Calculated properties

formula	space group	case	method	remark	result	experiment
SrMgSi3	I-4m2	-	rSCAN	doubtful: it includes the strain energy of another functional's geometry	E_f -0.15 eV per atom	-
As1 In1 O4	C2221	-	r²SCAN+D3(BJ)-ATM	-	V/N 14.1 Å³ per atom	-
Nb5In3	Cmmm	-	vdW-DF3-opt1	-	V/N 18.8 Å³ per atom	-
ordered Si0.5Ge0.125Sn0.375	Cm	-	HSE06	doubtful	calculated band-gap energy 0.32 eV	-
IrRhPt10	I4/mmm	+3% biaxial strain in the (001) plane	mBEEF	-	average DOS within approximately ±0.4 eV of the Fermi level 1.447 states/eV per atom	-
berndtite (SnS2)	P-3m1	-	HSE06+D3(BJ)	-	calculated minimum vertical band gap 2.781 eV	smallest direct gap = 2.88 eV (CdI2 type, single crystal, forbidden direct transitions, optical absorption)
S3 Se1 Sn6 Te2	Cm	-	r2SCAN	-	Voigt–Reuss–Hill shear modulus 13.33 GPa; Young's modulus E in the Hill approximation 34.26 GPa; frequency of the highest optical mode at Γ in the computed cell 195.5 cm-1; Poisson's ratio (Hill) 0.285; longitudinal sound velocity v_l (polycrystalline) 2.828 km/s; v_t (polycrystal) 1.551 km/s	-
Be2 Ca1 P2	P-3m1	-	PBEsol	-	V/N 15.6 Å³ per atom	-
ordered Hg0.25Zn0.75Te	Amm2	-	PET-OMAD-S (machine-learned potential)	-	mean κ_lat (T = 300 K) 2.328 W/mK; κ_l,avg (300 K, no isotope scattering) 2.361 W/mK	-
La2 Se4 Sn1	C2/m	-	r2SCAN	-	average nearest-neighbor distance at the 6-coordinate La site 3.033 angstrom	-
La1 O2 Sc1 Te1	I4mm	-	HSE06	-	calculated minimum vertical band gap 2.554 eV; hole conductivity effective mass (directional harmonic mean) 0.478 mₑ	-
Co1 O3 Ta1	R-3	-	BLYP	-	largest atomic spin magnetic moment 1.908 Bohr magnetons	-
Br1 Cl5 Ga1 Ge1 Rb1	P1	-	PBEsol	-	E_f -1.22 eV per atom	-
O8 Si1 Sn6	F-43m	-	LDA	-	Poisson's ratio (Hill) 0.316; longitudinal sound velocity v_l (polycrystalline) 3.772 km/s; v_t (polycrystal) 1.955 km/s; Debye temperature Θ_D from the average sound velocity 250.5 K	-
Au5 Ni1	Cmmm	-	PBEsol	-	average DOS within approximately ±0.2 eV of the Fermi level 0.457 states/eV per atom; Voigt–Reuss–Hill shear modulus 27.01 GPa; Young's modulus E in the Hill approximation 77.16 GPa; Poisson's ratio (Hill) 0.429; longitudinal sound velocity v_l (polycrystalline) 3.455 km/s; v_t (polycrystal) 1.221 km/s	-
Ru1 Si1	P21/c	-	HSE06	-	average DOS within approximately ±0.2 eV of the Fermi level 0.211 states/eV per atom	-